1. PON (No. 1): r²SCAN electrons per atom (filled shells, P 3p) 1.3, band centre from the valence band top (filled shells, P 3p) -7.24 eV, electrons per atom (filled shells, O 2p) 4.7, band centre from the valence band top (filled shells, O 2p) -5.26 eV, electrons per atom (filled shells, N 2p) 4.4, band centre from the valence band top (filled shells, N 2p) -2.91 eV
2. Nb12PtAl3 intermetallic (No. 47): r²SCAN unscreened plasma energy of free electrons 2.91 eV, least unscreened plasma energy over polarisations 2.54 eV, lowest plasmon 19.59 eV, plasmonic quality −ε1/ε2 at 633 nm 0.22, sunlight absorbed by an opaque piece 34 %, daylight through a 10 nm film 16 %